Calculated properties

Crystal  Space group  System  Theory  Result  experiment
MnFe2Co  I4/mmm  -  r2SCAN  atomic volume 11.7 Å³/atom  -
S8 Sb4 Si1  #216  -  a photovoltaic cell's simulation (drift-diffusion, with HSE06's gap and AMSET on r2SCAN's bands)  laser power converter efficiency at a wavelength of 450 nm 32.5 %; fill factor under 450 nm laser illumination 84 %; Isc per watt of incident laser power at 450 nm 356 mA/W; open-circuit photovoltage under laser excitation at 450 nm 1.09 V  -
Mn-Al compound Mn2Al3  #213  -  PBEsol+DMFT at 600 K with a fixed double counting  share of the density of states projected onto magnetic ions at the poorer gap edge in dynamical mean-field theory (0 if there is no gap or a wide band sets it) 0.00 %; mean long-time local moment on manganese in dynamical mean-field theory 1.00 Bohr magnetons  -
chromium hafnium fluoride (CrHfF6)  #139  -  spin-polarised G₀W₀@HSE06  separation between the conduction band edge and the lowest unoccupied d level in G₀W₀ starting from HSE06 0.49 eV  -
titanium aluminum antimonide (Ti5AlSb2)  #140  (321) facet  r2SCAN  work function 4.12 eV  -
As4 Se8 Si1  #216  -  a photovoltaic cell's simulation (drift-diffusion, with HSE06's gap and AMSET on r2SCAN's bands)  laser power converter efficiency at a wavelength of 450 nm 16.1 %; fill factor under 450 nm laser illumination 75 %; Isc per watt of incident laser power at 450 nm 363 mA/W; open-circuit photovoltage under laser excitation at 450 nm 0.59 V  -
lanthanum tin silicide (La3SnSi)  #65  (110) facet  r2SCAN  surface energy γ 0.90 J/m2  -
Fe-Co compound FeCo4  #87  -  r2SCAN  net magnetization 2.11 Bohr magnetons per atom  Fe0.2Co0.8 (alloy): saturation moment per atom 1.95 μB